Calculated properties

crystal & space group & system & method & remark & result \\
\hline
In4AsPSb2 & I-4 & uniaxial [001] strain of +2% & DFT (PBEsol) & - & E_strained − E_unstrained 1.592 meV/atom; uniaxial stress (+ tensile, − compressive) 0.860 GPa \\
Zr3In2Zn & P4/mmm & - & PET-OMat-S (machine-learned potential) & - & formation energy per atom -0.30 eV atom⁻¹ \\
ZnAt2 & P42/nmc & - & optB86b-vdW & - & lowest zone-center optical phonon frequency (negative if imaginary) 17.20 cm⁻¹ \\
Ga7AlAs7Sb & R3m & - & DFT (PBEsol) & without LO-TO splitting & maximum zone-center phonon frequency (no LO-TO splitting) 366 cm⁻¹ \\
Zn3CdP8 & P1 & - & r2SCAN meta-GGA & - & density ρ 3.749 g/cm^3; mean distance to the closest neighbouring atom 2.250 Å; lattice parameter a 5.056 Å; lattice parameter b 5.180 Å; lattice constant c 9.408 Å; average distance between Cd and its 4 nearest neighbours 2.540 Å \\
MgZn2S3 & P3m1 & biaxial ε∥ = -0.5%, (0001) plane & HSE06 hybrid DFT & - & calculated minimum direct energy gap 3.446 eV \\
Zn2AlNO2 & Cmc21 & - & DFT (PBEsol) & - & static relative permittivity 9.5 \\
HfZrN & Pmn21 & - & MACE-MPA-0 (machine-learned potential) & - & G_VRH 86.13 GPa; isotropic Young's modulus in the Voigt–Reuss–Hill (VRH) scheme 222.1 GPa; isotropic Poisson ratio (VRH) 0.289; longitudinal sound speed in the polycrystalline material 5.403 km/s; shear sound speed (polycrystalline) 2.941 km/s; θD from the mean sound velocity 389.5 K \\
Fr2LuAgBr6 & Fm-3m & uniaxial [110] strain of +0.75% & TASK & - & calculated bandgap 4.62 eV \\
HgZn8 & I4/mmm & - & HSE06 hybrid DFT & - & near-Fermi-level density of states (DOS, window half-width ≈ 0.2 eV) 0.292 states/eV per atom \\
InCrO2 & R-3m & +1.5% biaxial strain in the (11-20) plane & r2SCAN meta-GGA & doubtful & electron spin polarization in an energy window around EF 26.00 % \\
HfZrTiS6 & P312 & - & r2SCAN+D3(BJ) & - & density ρ 4.395 g/cm^3; mean distance to the closest neighbouring atom 2.467 Å; lattice parameter a 6.190 Å; lattice constant c 5.807 Å; avg. NN distance at the S site (3 neighbors) 2.509 Å \\
Ti2CoAl3 & R-3m & - & r2SCAN meta-GGA & - & formation energy per atom -0.44 eV atom⁻¹ \\
Zr2IClBr4 & Pm & - & rev-vdW-DF2 & - & cell volume per atom 31.7 Å³/atom \\
NaGaSe2S & Cm & - & HSE06 hybrid DFT & - & formation energy per atom -0.53 eV atom⁻¹ \\
Be2Zn3CdSe4Te2 & P1 & - & HSE06 hybrid DFT & - & formation energy per atom -0.73 eV atom⁻¹ \\